DFT results

According to DFT-r2SCAN, Pb substituting for As (9-fold site) in YRu6As4 (P-6m2) (1 in 12) has a substitutional energy of 3.31 eV.

At the PET-OMAD-S (machine-learned potential) level, SrMgAgSn2 (I-4m2) shows a polycrystalline shear modulus in the Voigt-Reuss-Hill approximation of 24.35 GPa, a modulus of elasticity (Hill average) of 62.26 GPa, a C11 of 77.30 GPa, a C12 of 23.26 GPa, a C13 of 32.97 GPa and a C33 of 93.51 GPa.